Mo at a (112̄3)[11̄00] STGB in hcp Ru, 1.21 solutes per nm² of boundary; RPBE (remark: the same calculation in r2SCAN missed its lab check); segregation energy at the most stable site, relative to the most stable site in bulk Ru (negative = bound) -0.30 eV